Simulation summary

1. monoclinic Ba4RhPd (C2/c, monoclinic): r²SCAN+rVV10 plasma energy 1.82 eV, Fermi velocity vF (rms) 3.29 ×10⁵ m/s, figure of merit ρ0λ 51.9 ×10⁻¹⁶ Ω m², plasma frequency along the direction where it is lowest 1.68 eV, ħω_p (max) 1.99 eV, ρλ product along the best axis 44.0 ×10⁻¹⁶ Ω m²
2. orthorhombic Ca5MoN5 (Pbcm, orthorhombic): DFT-r2SCAN convex hull distance ΔE_hull 8 meV/atom
3. tetragonal FeNi15Ge4 (P4/mmm, tetragonal): r²SCAN + SOC Fe orbital magnetic moment (spin quantization axis along c) 0.050 μB, Fe orbital moment for magnetization along the a axis 0.048 μB
4. orthorhombic Zr2Co3 (Cmce, orthorhombic): r²SCAN + SOC anisotropy constant K 0.070 MJ/m³, MCA energy 0.011 meV per magnetic atom
5. monoclinic Yb2RhIrO6 (C2/m, monoclinic), 193Ir Mössbauer spectrum: DFT-r2SCAN electric quadrupole splitting at the iridium nucleus -2.53 mm/s, EFG tensor eigenvalue Vzz for Ir -16.4 ×10²¹ V/m², electric field gradient asymmetry η at the iridium nucleus 0.04
6. ZnSnAs2(101)/AgInSe2(101) heterointerface, fit 2: DFT-HSE06 (remark: this method missed its lab check) valence band offset Ev(ZnSnAs2) − Ev(AgInSe2) 0.37 eV, conduction band offset Ec(ZnSnAs2) − Ec(AgInSe2) 0.14 eV
7. orthorhombic KV2O4(IO3)3 (Ima2, orthorhombic), using the r²SCAN-relaxed structure: G₀W₀@PBE computed bandgap 3.13 eV
8. rhombohedral Ba2Rh3Ge (R-3m, rhombohedral): DFT-r2SCAN convex hull distance ΔE_hull 63 meV/atom
9. monoclinic La2Ti4O11 (C2/c, monoclinic), conduction electrons: r²SCAN + SOC (remark: The electrons are so heavy that they may hop rather than move in bands, which the calculation assumes) S (300 K, doping 1e+21 cm⁻³) -166 uV/K
10. hexagonal K5AuAs2 (P6_3/mmc, hexagonal), conduction electrons: HSE06 + SOC S (300 K, doping 1e+20 cm⁻³) -41 uV/K
11. orthorhombic CoPt3 (Cmmm, orthorhombic): r²SCAN + SOC Co orbital magnetic moment (spin quantization axis along c) 0.061 μB, Co orbital moment for magnetization along the a axis 0.063 μB
12. cubic Ba12Au6Sn (Im-3, cubic): DFT-r2SCAN absolute value of the nuclear quadrupole coupling constant of gold 302 MHz, highest zero-field quadrupole resonance frequency of the Au nuclei 170 MHz, EFG tensor eigenvalue Vzz for Sn -0.45 ×10²¹ V/m², electric field gradient asymmetry η at the tin nucleus 0.34